First-principles data

| Compound | Space group | Functional | Remark | Result |
|---|---|---|---|---|
| Ag2CdSiSe3S | P1, no. 1 | r2SCAN | the crystal is unstable | energy to release solid Se 0.37 eV per Se atom |
| Rb2TeSe4 | C2/m, no. 12 | r2SCAN+rVV10 | - | energy to release solid Se 0.14 eV per Se atom |
| defect chalcopyrite ZnGa2Se4 | - | r2SCAN | - | energy to release solid Se 0.93 eV per Se atom; mass of selenium liberated in step 1 relative to initial sample mass 15.2 % |